Calculated properties

We ran DFT-r2SCAN on MgCu2PbSe4 in I-4, tetragonal and found that its density of states within about 0.2 eV of the Fermi level is 0.256 states/eV per atom.

We ran rVV10 on Mg3Y4Ag in P4/mmm (-0.5% biaxial strain in the (110) plane) and found that its density of states within about 0.2 eV of the Fermi level is 1.140 states/eV per atom.

We ran DFT (LDA) on MoPd4 in I4/m, tetragonal and found that its density of states within about 0.2 eV of the Fermi level is 0.834 states/eV per atom.

When Ta6V2Au in Immm, orthorhombic is calculated with DFT-HSE06, the density of states within about 0.2 eV of the Fermi level is 0.689 states/eV per atom.

We ran r2SCAN-L on SrCu2O3 in Cmmm, orthorhombic (uniaxial [001] strain of +3%) and found that its density of states within about 0.2 eV of the Fermi level is 0.322 states/eV per atom.

When gamma′-TaCo3 is calculated with WC+SOC, the density of states within about 0.2 eV of the Fermi level is 0.975 states/eV per atom and the mean Fermi velocity is 2.523 10⁵ m/s.

We ran DFT-r2SCAN on Cd4SnSe5 in I4/mmm, tetragonal (at the lattice parameters of Cd4SnS5) and found that its density of states within about 0.2 eV of the Fermi level is 0.139 states/eV per atom.

We ran mBEEF on Mn3Cu in Pmmn (-2.25% uniaxial strain along [001]) (remark: doubtful) and found that its density of states within about 0.2 eV of the Fermi level is 0.780 states/eV per atom, its spin polarisation near the Fermi level is -36.93 % and its largest spin moment on one atom is 2.932 μB.

We ran DFT-r2SCAN on LaNi in Cmcm, orthorhombic (under biaxial strain of +1% in the (001) plane) and found that its density of states within about 0.2 eV of the Fermi level is 0.841 states/eV per atom, its mean Fermi velocity is 3.945 10⁵ m/s, its energy relative to the unstrained cell is 0.698 meV/atom and its mean in-plane stress, positive in tension is 0.432 GPa.

We ran DFT-r2SCAN on Zr2CrN in P63/mmc (remark: not the ground state) and found that its density of states within about 0.2 eV of the Fermi level is 0.607 states/eV per atom, its spin polarisation near the Fermi level is 21.79 % and its largest spin moment on one atom is 3.296 μB.

We ran DFT-PBEsol on RhPt5Cu4 in P4/mmm, tetragonal and found that its density of states within about 0.2 eV of the Fermi level is 1.158 states/eV per atom, its shear modulus (Hill average) is 77.99 GPa, its Young's modulus (Hill average) is 210.9 GPa, its elastic constant C11 is 373.6 GPa, its elastic constant C12 is 163.4 GPa and its elastic constant C13 is 203.9 GPa.

We ran DFT-PBEsol on TiRhCu2 in I4/mmm (+3% uniaxial strain along [100], other dimensions held) and found that its density of states within about 0.2 eV of the Fermi level is 0.434 states/eV per atom, its mean Fermi velocity is 3.736 10⁵ m/s, its energy relative to the unstrained cell is 7.837 meV/atom and its uniaxial stress, positive in tension is 7.396 GPa.

We ran r2SCAN-L on Ru3PtAl4 in Pmmm, orthorhombic and found that its density of states within about 0.2 eV of the Fermi level is 0.515 states/eV per atom.

When LaAlC in Cmcm is calculated with DFT-r2SCAN, the density of states within about 0.2 eV of the Fermi level is 0.170 states/eV per atom.

When YNi2P2 in Fddd, orthorhombic (at the lattice parameters of YNi2B2) is calculated with DFT-r2SCAN, the density of states within about 0.2 eV of the Fermi level is 0.343 states/eV per atom.

When CoPtAl2 in P21 (+1.5% uniaxial strain along [100]) is calculated with mBEEF, the density of states within about 0.2 eV of the Fermi level is 0.227 states/eV per atom, the spin polarisation near the Fermi level is -15.15 % and the largest spin moment on one atom is 1.201 μB.